Computed values

According to BEEF-vdW, C2 N1 O1 Zr4 (space group P2/m) has an electronic density of states near the Fermi level (within about 0.4 eV) of 0.285 states/eV per atom. According to r2SCAN, Ti6NbAl5 (space group P2/m) (+1.5% shear strain between [100] and [010]) has an electronic density of states near the Fermi level (within about 0.4 eV) of 0.771 states/eV per atom, a strain energy of 1.080 meV per atom and a shear stress τ of 1.411 GPa. According to TM, ordered Ta0.625Nb0.375N (space group Amm2) has an electronic density of states near the Fermi level (within about 0.4 eV) of 0.180 states/eV per atom. At the rev-vdW-DF2 level, C12H36Br2P4Tc (space group I-42m) (external pressure of 2 GPa) shows an electronic density of states near the Fermi level (within about 0.4 eV) of 0.061 states/eV per atom, a spin polarisation of the electronic states near the Fermi level of -66.56 % and a max. atomic spin moment ms of 0.772 μ_B. At the PBEsol level, Co1 Hf1 Si1 (space group Pnma) (-2.4% (001) biaxial strain) shows an electronic density of states near the Fermi level (within about 0.4 eV) of 0.687 states/eV per atom, a strain energy of 16.46 meV per atom and a ⟨σ∥⟩ (tension positive) of -7.982 GPa. At the r²SCAN+SOC level, La2Cu2O5 (space group Pbam) (+1.6% biaxial strain in the (100) plane, other dimensions held) shows an electronic density of states near the Fermi level (within about 0.4 eV) of 0.238 states/eV per atom. According to r2SCAN, Cd1 Hf1 Mg1 Zn1 (space group Amm2) has an electronic density of states near the Fermi level (within about 0.4 eV) of 0.366 states/eV per atom and an energy relative to the ordered Pmmm structure of -14.94 meV per atom. According to PBEsol, Ir12 Ni1 Pt1 (space group P-1) has an electronic density of states near the Fermi level (within about 0.4 eV) of 1.058 states/eV per atom.